GGA-PBEsol run on β-phase Si3N4 (0001) surface with areal densities of 6.0 NH2/nm² and 6.0 NH/nm², band of the rock of NH2 bonded to Si (the highest in wavenumber of 3 such; one mode per cell) at the reacting site after the step N-H* + Hf(NMe2)4 → N-Hf(NMe2)3* + HNMe2, 1.5 nm² cell (remark: not checked against measurements; the product may have lower forms; rough, from few k-points) finished: integrated IR absorption intensity per cell, summed over both in-plane polarisations = 130 km/mol
rev-vdW-DF2 run on H-passivated Si(001)-2×1, band of the twist of BH2 bonded to Ge and Si (mixed with the Ge-B stretch of BH2 bonded to Ge and Si; the higher in wavenumber of 2 such; one mode per cell) at the reacting site after the step BH3(g) + H* → BH2* + H2(g) (at a surface Ge atom next to Si), 2.4 nm² cell (remark: not checked against measurements; the product may have lower forms) finished: IR intensity per cell with the field normal to the surface = 0.1 km/mol